Computed values

## Al2Cu [No. 140], V_Cu–I complex, I coordinated by 3 Cu and 10 Al, one Al displaced from its site onto the Cu sublattice, vacancy formation energy included, I from HI with H2 as by-product, removed Cu referenced to elemental Cu
r2SCAN+rVV10 on rescaled r2SCAN geometries results
remark: not checked against measurements
solution energy without ZPE correction: 3.44 eV
energy of dissolution (r2SCAN ZPVE included): 3.45 eV

## an extra Ag atom in amorphous SiO2, charge +1, Fermi level at mid-gap, mean over cells' lowest sites
HSE06 on r2SCAN geometries results
remark: not checked against measurements; a learned potential made the glass
solution energy relative to a free Ag atom: -1.04 eV

## interstitial K impurity in a-Si:H with hydrogen concentration of 10 at.%, q = +1, midgap Fermi level, mean over the most stable site in each supercell
DD-PBE0 on r2SCAN geometries results
remark: not checked against measurements; a learned potential made the glass; the glass settled further in some cells
solution energy relative to a free K atom: -1.96 eV

## hydrogenated amorphous carbon (a-C:H) with 36% H (modelled as C96H54), one Ar atom, at one cell's lowest site, centred 2.64 Å from the nearest atom of the undisturbed glass, closest contact Ar to H 2.68 Å
rev-vdW-DF2 on r2SCAN+rVV10 geometries results
remark: not checked against measurements; the glass is a bond-switching model
incorporation energy E_inc (free-gas reference, negative means bound): -0.24 eV

## AlRu [No. 221], V_Ru–He complex, He coordinated by 8 Al and 6 Ru, vacancy formation energy included, He referenced to He gas and removed Ru to elemental Ru
PBEsol on rescaled r2SCAN geometries results
remark: not checked against measurements
solution energy without ZPE correction: 3.19 eV
energy of dissolution (r2SCAN ZPVE included): 3.28 eV

## Al3Nb [No. 139], V_Al–O complex, lowest in energy of the symmetry-distinct Al sites, O coordination: 4 Al + 1 Nb, incl. vacancy formation, reference states: gaseous O2 for O, pure element for the removed Al
r2SCAN+rVV10 on rescaled r2SCAN geometries results
remark: not checked against measurements
solution energy without ZPE correction: 0.22 eV
energy of dissolution (r2SCAN ZPVE included): 0.24 eV

## Si36N22C28H54 model of a-SiCN:H at 39 at% H, one NO molecule, most stable location in one simulation box, center-to-nearest-atom distance in undisturbed glass: 2.8 Å, shortest contact: N···H 2.51 Å
r2SCAN on r2SCAN+rVV10 geometries results
remark: not checked against measurements; the glass is a bond-switching model; the search can miss sites where the gas takes an electron or reacts
incorporation energy E_inc (free-gas reference, negative means bound): -0.14 eV

## W2C [No. 162], Al-on-C substitution (AlC), lowest-energy inequivalent site
PBEsol on r2SCAN geometries results
remark: not checked against measurements
dissolution energy of Al with bulk Al and diamond as reference states: 4.74 eV

## AlIr [No. 221], S interstitial defect (S_i), S incorporated from H2S with loss of H2, at its preferred site coordinated to 2 Al and 3 Ir
RPBE on rescaled r2SCAN geometries results
remark: not checked against measurements; the real crystal is probably full of vacancies, unlike this ideal one; the small cell strains the interstitial, raising its energy
solution energy without ZPE correction: 6.45 eV
energy of dissolution (r2SCAN ZPVE included): 6.40 eV

## AlNi [No. 221], Mo-on-Al substitution (MoAl), rich limits from the elemental reference phases or the onset of spontaneous vacancy formation, neglecting secondary compound phases
r²SCAN results
remark: not checked against measurements
dissolution energy of Mo from bulk Mo (Ni-rich): 1.11 eV
dissolution energy of Mo from bulk Mo (Al-rich): 2.16 eV

## Co atom dissolved interstitially in amorphous HfSiO4, total cell charge 0, mean over cells of the lowest-energy site
HSE06 on r2SCAN geometries results
remark: not checked against measurements; a learned potential made the glass; the glass settled further in some cells
solution energy relative to a free Co atom: -1.32 eV

## HfN [No. 225], V_N–F complex, F coordination: 6 Hf, incl. E_f(V_N) vs. elemental N, F source: HF, H2 released
PBEsol on rescaled r2SCAN geometries results
remark: not checked against measurements
solution energy without ZPE correction: 4.07 eV
energy of dissolution (r2SCAN ZPVE included): 3.99 eV

## Al3Sc [Pm-3m], O trapped at a vacancy of Al, O next to 3 Al and 2 Sc, including the vacancy's formation, O taken from O2 gas, removed Al referred to the pure element
r²SCAN results
remark: not checked against measurements
solution energy without ZPE correction: -1.89 eV
ZPE-corrected solution energy: -1.88 eV

## an extra Cu atom in amorphous Si4O5N2, charge -1, Fermi level at mid-gap, mean over cells' lowest sites
HSE06 on r2SCAN geometries results
remark: not checked against measurements; a learned potential made the glass
solution energy relative to a free Cu atom: -1.21 eV

## an extra Al atom in organosilicate glass (SiCOH) with one methyl group to three Si, charge 0, mean over cells' lowest sites
r²SCAN results
remark: not checked against measurements; the glass is a bond-switching model
solution energy relative to bulk Al: 2.06 eV
solution energy relative to a free Al atom: -1.53 eV

## Bi dissolved interstitially in low-k organosilicate glass (SiCOH) with two CH3 groups for every three Si, q = +2, midgap Fermi level, mean over the most stable site in each supercell
PBEsol on r2SCAN geometries results
remark: not checked against measurements; the glass is a bond-switching model
solution energy relative to bulk Bi: 5.03 eV
solution energy relative to a free Bi atom: 2.13 eV

## methylated silica glass (SiCOH) with three Si atoms for every two methyl groups (simulation cell Si27C18O45H54), one Cl2 molecule, most stable location in one simulation box, center-to-nearest-atom distance in undisturbed glass: 2.41 Å, shortest contact: Cl···H 2.86 Å
rev-vdW-DF2 on r2SCAN+rVV10 geometries results
remark: not checked against measurements; the glass is a bond-switching model; for the intact gas, which may also react with the glass
incorporation energy E_inc (free-gas reference, negative means bound): -0.40 eV

## Ta2N [P-31m], interstitial Ni
PBEsol on r2SCAN geometries results
remark: not checked against measurements
solution energy of Ni relative to bulk Ni: 3.24 eV

## OSG (SiCOH) with a Si-CH2-Si to Si-O-Si ratio of 1:3 (Si32C16O48H32 cell), one NH3 molecule, most stable location in one simulation box, center-to-nearest-atom distance in undisturbed glass: 2.22 Å, shortest H···H contact: 2.28 Å
rev-vdW-DF2 on r2SCAN+rVV10 geometries results
remark: not checked against measurements; the glass is a bond-switching model
incorporation energy E_inc (free-gas reference, negative means bound): -0.44 eV

## vitreous ZrSiO4, one He atom, most stable location in one simulation box, center-to-nearest-atom distance in undisturbed glass: 2.78 Å, shortest contact: He···O 2.79 Å
rev-vdW-DF2 on r2SCAN+rVV10 geometries results
remark: not checked against measurements; a learned potential made the glass
incorporation energy E_inc (free-gas reference, negative means bound): -0.04 eV

## extra In atom in amorphous SiOₓ with x = 1.5, q = +3, midgap Fermi level, mean over the most stable site in each supercell
HSE06 on r2SCAN geometries results
remark: not checked against measurements; the glass is a bond-switching model
solution energy relative to a free In atom: 3.68 eV

## amorphous silicon oxycarbide with 9% C and no H (modelled as Si42C10O64), one Cl2 molecule, at one cell's lowest site, centred 3.08 Å from the nearest atom of the undisturbed glass, closest contact Cl to O 2.71 Å
PBE0-D3(BJ) on r2SCAN+rVV10 geometries results
remark: not checked against measurements; the glass is a bond-switching model; for the intact gas, which may also react with the glass
incorporation energy E_inc (free-gas reference, negative means bound): -0.61 eV

## an extra Rh atom in hydrogenated amorphous silicon carbide (SiC:H) with 42% H, charge -1, Fermi level at mid-gap, mean over cells' lowest sites
PBEsol on r2SCAN geometries results
remark: not checked against measurements; the glass is a bond-switching model
solution energy relative to bulk Rh: 0.63 eV
solution energy relative to a free Rh atom: -6.05 eV

## an extra Al atom in hydrogenated amorphous silicon nitride (SiN:H) with 20% H, charge 0, mean over cells' lowest sites
r²SCAN results
remark: not checked against measurements; the glass is a bond-switching model; an electronic state is unsure; charge or spin leaves the guest in some cells; the guest binds to a flaw of the glass in some cells
solution energy relative to bulk Al: 0.15 eV
solution energy relative to a free Al atom: -3.44 eV